Computed values

Calculations on the reaction dmpd* + O* → CH3C(CH)CHC(CH2)CH3* + OH* on Ru(0001) (dmpd: 2,4-dimethylpentadienyl) with RPBE//rev-vdW-DF2 yield an activation barrier from the separately adsorbed reactants of 1.50 eV.

With optB88-vdW//rev-vdW-DF2, we obtain for the reaction CCHCHCHCCH2CH2CO* + O* → CCHCHCHCCHCH2CO* + OH* on Rh(211) (remark: the same calculation in rev-vdW-DF2 missed its lab check) an activation barrier from the separately adsorbed reactants of 1.38 eV.

Calculations on *N(CH<sub>3</sub>)<sub>2</sub> + *O → *CH<sub>3</sub>NCH<sub>2</sub> + *OH on Mo(110) with rev-vdW-DF2 (remark: this method missed its lab check; a lower path, on which other bonds change too, may exist) yield an activation barrier from the separately adsorbed reactants of 1.34 eV.

With optB88-vdW//rev-vdW-DF2, we obtain for *CCH<sub>2</sub>CH<sub>2</sub>CHCCH<sub>2</sub>CHC + *O → *CCH<sub>2</sub>CH<sub>2</sub>CCCH<sub>2</sub>CHC + *OH on Ir(211) (remark: the same calculation in rev-vdW-DF2 missed its lab check) an activation barrier from the separately adsorbed reactants of 1.42 eV.